Simulation summary

Formula	Space group	Theory	Intensity reflection coefficient at 450 nm [%]	Intensity reflection coefficient at 550 nm [%]	Intensity reflection coefficient at 633 nm [%]	Intensity reflection coefficient at 650 nm [%]
Ga$_{5}$ZnY$_{2}$	I4mm	r2SCAN meta-GGA	72	72	72	72
Zr3Cu6Ga5	Immm	r2SCAN meta-GGA	44	51	53	53
Au$_{8}$La$_{2}$Ca	C2/m	r2SCAN meta-GGA	43	54	60	61
SnLa$_{3}$Sb$_{2}$	Immm	r2SCAN+rVV10	35	32	34	35